Relaxed structures from a DFT study of Hf on Al's site next to interstitial O in Al2O3 (R-3c)

They can include metastable forms, forms that only their symmetry keeps from distorting, and reference structures, such as a clean host or a free molecule. Many lattices were held, and may come from another functional. Learned potentials proposed many of the starting structures, and made any amorphous part.

A supercell with the defect (75 Al, 1 Hf and 115 O atoms, charge +2, net moment 1 μB), relaxed in HSE06:
191
Lattice="4.7596 10.9917 -4.3321 7.1393 -9.6178 -4.3321 -11.8989 -1.374 -4.3321" pbc="T T T"
Al 0.011 0.006 -11.075
Al 0.001 -2.75 -10.584
Al -2.377 1.381 -10.598
Al 2.385 1.374 -10.585
O 4.035 -1.255 -9.751
O -3.302 0.001 -9.752
O 1.462 0 -9.753
O -0.722 1.268 -9.762
O -3.108 2.864 -9.766
O -0.927 4.127 -9.765
O -3.117 5.385 -9.76
O -3.111 -5.384 -9.733
O -0.924 -4.121 -9.742
O -3.104 -2.86 -9.734
O 1.646 -2.849 -9.75
O -0.725 -1.256 -9.749
O 6.224 -0.009 -9.74
O 4.038 1.264 -9.749
O 1.651 2.85 -9.746
Al -4.765 -5.503 -8.905
Al 0 -5.49 -8.905
Al -2.376 -1.369 -8.946
Al 2.39 -1.372 -8.914
Al 7.1 -1.406 -8.864
Al 4.764 2.746 -8.901
Al -4.76 2.758 -8.927
Al -0.006 2.757 -8.927
Al -2.416 6.864 -8.913
Al -2.392 4.149 -8.453
Al -4.755 -8.241 -8.418
Al -2.377 -4.131 -8.423
Al 2.382 -4.118 -8.437
Al -4.78 0.014 -8.442
Al 0.025 0.013 -8.448
Al 4.76 0.003 -8.421
Al 2.377 4.072 -8.423
Al -4.76 8.252 -8.415
Al 9.515 -0.005 -8.324
O -3.838 -9.618 -7.588
O -6.409 -8.365 -7.598
O -1.66 -8.349 -7.575
O -4.03 -6.756 -7.581
O 0.724 -6.752 -7.576
O -6.216 -5.496 -7.589
O -1.456 -5.487 -7.564
O 3.306 -5.491 -7.59
O -4.028 -4.229 -7.568
O 0.745 -4.248 -7.584
O 5.494 -4.221 -7.585
O -6.438 -2.638 -7.586
O -1.603 -2.637 -7.586
O 3.115 -2.638 -7.587
O -3.873 -1.396 -7.598
O 0.935 -1.369 -7.585
O 5.679 -1.373 -7.574
O 10.444 -1.378 -7.564
O -6.409 -0.109 -7.57
O 3.12 -0.116 -7.588
O 7.863 -0.122 -7.562
O -1.659 -0.049 -7.624
O -4.042 1.514 -7.612
O 0.736 1.485 -7.583
O 5.494 1.481 -7.584
O 10.255 1.483 -7.583
O 3.313 2.73 -7.581
O 8.07 2.73 -7.598
O -6.223 2.754 -7.582
O -1.449 2.791 -7.623
O -4.043 4.03 -7.605
O 0.728 4.002 -7.581
O 5.498 3.998 -7.58
O 3.111 5.535 -7.561
O -6.415 5.613 -7.584
O -1.665 5.615 -7.588
O -3.848 6.879 -7.591
O -6.421 8.137 -7.596
O -1.671 8.132 -7.579
O -4.03 9.737 -7.576
O 7.856 -2.651 -7.549
O 0.911 6.825 -7.547
Al -7.136 -6.874 -6.758
Al -4.833 -2.787 -6.766
Al 0.087 -2.78 -6.759
Al -2.389 1.485 -6.836
Al -4.765 5.511 -6.751
Al -2.383 -6.867 -6.733
Al 2.368 -6.853 -6.73
Al 9.517 -2.761 -6.729
Al 4.765 -2.749 -6.738
Al -7.139 1.385 -6.73
Al 2.4 1.369 -6.75
Al 7.134 1.373 -6.741
Al -0.03 5.474 -6.729
Al 4.78 5.469 -6.728
Al -2.389 9.621 -6.729
Al -4.761 -5.507 -6.26
Al -0.007 -5.503 -6.25
Al 4.759 -5.497 -6.26
Al -7.149 -1.36 -6.256
Al 2.415 -1.387 -6.273
Al 4.768 2.744 -6.257
Al -4.792 2.788 -6.286
Al 0.024 2.765 -6.282
Al -2.383 6.885 -6.265
Al 7.137 6.866 -6.262
Al 2.365 -9.606 -6.225
Al 7.137 -1.381 -6.235
Al -9.525 2.752 -6.243
Al 2.388 6.737 -6.218
Hf -2.377 -1.331 -6.09
O -0.939 1.389 -5.477
O -3.112 2.764 -5.472
O 4.034 -9.793 -5.428
O 6.408 -8.16 -5.441
O 1.653 -8.131 -5.411
O -0.922 -6.874 -5.41
O 3.842 -6.886 -5.43
O -3.113 -5.633 -5.405
O 1.65 -5.614 -5.415
O 6.41 -5.621 -5.418
O -5.525 -4.022 -5.423
O -0.73 -3.985 -5.403
O 4.04 -4.018 -5.42
O 1.496 -2.77 -5.416
O 6.217 -2.75 -5.404
O -8.063 -2.741 -5.418
O -10.222 -1.482 -5.395
O -5.469 -1.486 -5.416
O 4.041 -1.492 -5.418
O -0.518 -1.44 -5.393
O -7.864 0.12 -5.405
O 1.729 0.121 -5.432
O 6.41 0.112 -5.411
O -3.253 0.34 -5.445
O -10.445 1.366 -5.413
O -5.711 1.416 -5.414
O 3.862 1.379 -5.407
O -7.883 2.647 -5.403
O 1.659 2.622 -5.409
O 6.416 2.636 -5.423
O -0.727 4.234 -5.423
O 4.035 4.22 -5.405
O -5.496 4.253 -5.422
O 1.447 5.444 -5.388
O -3.314 5.534 -5.424
O 6.217 5.493 -5.423
O -0.74 6.745 -5.407
O 4.034 6.73 -5.396
O 6.402 8.362 -5.427
O 3.807 9.597 -5.444
O -3.356 -2.873 -5.334
O 1.632 8.224 -5.321
Al 4.76 -8.259 -4.583
Al 2.4 -4.144 -4.577
Al -9.509 0.012 -4.556
Al 4.764 -0.007 -4.577
Al -4.868 0.051 -4.552
Al 0.156 0.114 -4.625
Al 2.389 4.101 -4.554
Al -2.369 4.224 -4.586
Al 4.765 8.224 -4.566
Al -2.363 -4.222 -4.509
Al -2.494 1.61 -4.204
Al 2.385 -6.879 -4.089
Al -4.812 -2.83 -4.084
Al 0.044 -2.773 -4.057
Al 4.751 -2.759 -4.1
Al -7.17 1.407 -4.084
Al 2.442 1.397 -4.088
Al 0.017 5.486 -4.076
Al 4.755 5.491 -4.083
O -2.078 -0.835 -3.71
O 3.115 -5.391 -3.262
O 3.102 -2.861 -3.253
O -1.426 0.291 -3.343
O 0.746 1.27 -3.258
O -1.645 2.898 -3.268
O 0.932 -4.139 -3.242
O -1.638 -3.001 -3.192
O -4.112 -1.331 -3.195
O 0.689 -1.221 -3.22
O -6.228 0.015 -3.244
O 3.301 0.003 -3.244
O -4.039 1.27 -3.25
O 3.117 2.865 -3.236
O 0.927 4.113 -3.236
O 3.105 5.38 -3.24
Al 2.396 -1.38 -2.402
Al 0.006 2.758 -2.401
Al -2.503 -1.65 -2.187
Al 0.068 -0.018 -1.844
